1. gaseous Zr(OEt)⁺, triplet, cation of: ethoxozirconium: ωB97M-V//ωB97X-D3(BJ) (remark: the singlet is spin-contaminated, so the true gap is probably about twice this) singlet–triplet electronic energy gap (ES − ET) 0.17 eV
2. gaseous MoOBr3⁻, triplet, anion of: tribromooxomolybdenum: ωB97M-V//ωB97X-D3(BJ) (remark: the singlet is spin-contaminated, so the true gap is probably about twice this) singlet–triplet electronic energy gap (ES − ET) 0.31 eV